DFT results

With DFT (PBEsol), we obtain for Al2CuIr (P4/mmm) a phonon-limited resistivity at 300 K of 11.6 μΩ cm.

With DFT (PBEsol), we obtain for Pd2Si2Zr (I4/mmm) a volume of 15.6 Å³/atom.